ZnO, pair made of a substitutional indium impurity at the zinc site and a substitutional nitrogen impurity at the oxygen site, charge +1, spin 1/2, about C1 symmetry, nucleus: Zn with 3 O at 1.93 to 1.96 Å and 1 N at 2.12 Å, 2.12 Å from the atom with the most spin by DD-PBE0 on HSE06 geometries (remark: the isotropic part lacks core polarization) → a_iso(⁶⁷Zn) -28.5 MHz, b(⁶⁷Zn) (hyperfine convention A∥ = a + 2b) 10.3 MHz